r2SCAN on r2SCAN+rVV10 geometries run on bare NiSi(010), in the setting Pnma, whose b is the shortest axis, surface Ni atom (bonded to 4 Si, and to As of the adsorbate; 0.2 Å above the adsorbate-free surface's top heavy atom) beside intact adsorbed AsH3, coverage 0.89 per nm² (remark: the thin slab distorts; the surface is metastable, as it has a lower form; at best metastable, as a reacted form is lower) finished: ground-state partial charge on Ni from Bader analysis = -0.45 e, atoms-in-molecules (AIM) charge on Ni with the core vacancy present and its charge counted = -0.07 e